First-principles data

With LAK on r2SCAN geometries, we obtain for diamond (space group Fd-3m) doped with 3.12 at.% substitutional antimony on carbon sites (5.5×10²¹ atoms/cm³) (periodically doped with neutral impurities, r2SCAN cell parameters from before doping, excluding SOC) (remark: the same calculation in HSE06 missed its lab check) an optical effective mass of electrons m*<sub>opt</sub> of 0.509 m_0 and an unscreened plasma energy ħω_p of 3.87 eV. With TASK on r2SCAN geometries, we obtain for heavily silicon-doped AlAs (F-43m, 1.4×10²¹ dopant atoms/cm³ on 6.25% of the aluminum sites) (periodically doped with neutral impurities, r2SCAN cell parameters from before doping, excluding SOC) (remark: the same calculation in HSE06 missed its lab check) an optical effective mass of electrons m*<sub>opt</sub> of 0.482 m_0 and an unscreened plasma energy ħω_p of 1.98 eV.